Calculated properties

| formula | symmetry | case | theory | remark | result |
|---|---|---|---|---|---|
| ordered Sr$_{2.5}$Ca$_{0.5}$AlO$_{4}$F | Fmm2, no. 42 | La$_{Ca}$ | r2SCAN with HSE06 band edges | further charges may be stable | unpaired electrons (charge +1) 0.00; unpaired electrons (charge 0) 1 |
| Mg$_{2}$SnS$_{4}$ | Pnma, no. 62 | S$_{Sn}$ | r2SCAN with HSE06 band edges | - | unpaired electrons (charge +2) 0.00; unpaired electrons (charge 0) 0.00; unpaired electrons (charge -1) 1; unpaired electrons (charge -2) 0.00 |